With RPBE//r²SCAN+rVV10, we obtain for the reaction O-W(NtBu)2(NMe2)* + O3 → O-W(NtBu)2(NMeCH2-OOOH)* (oxidant's insertion; following O-H* + W(NtBu)2(NMe2)2 → O-W(NtBu)2(NMe2)* + HNMe2; the grafted W is bonded to one O of the surface) on α-cristobalite SiO2(101) with 4.9 single Si-OH groups per nm² (1.63 nm² slab cell) (remark: not checked against measurements; a higher saddle may lie on the way; a lower path may exist; one determinant describes ozone poorly) an ETS − E(separated reactants) of 0.16 eV and a backward reaction barrier of 1.30 eV.